Simulation summary

1. GeO2 (space group C2/m): MACE-MPA-0 (machine-learned potential) formation energy -1.76 eV/atom; vs observed: GeO2 (phase not stated): formation enthalpy -580 kJ/mol, or -2 eV/atom (298 K)